compound  case  theory  remark  ¹¹⁵In C_Q magnitude averaged over all sites [MHz]  average absolute ¹¹⁵In NQCC (C_Q) across the 16 sites bonded to 5 O atoms [MHz]  average absolute ¹¹⁵In NQCC (C_Q) across the 23 sites bonded to 6 O atoms [MHz]
amorphous In-Ga-Zn oxide (In:Ga:Zn = 5:1:3)  40 In atoms, defect-free, quenched sample 2  r²SCAN  such values missed their lab check, which had only other elements; a learned potential made the glass  196  216  179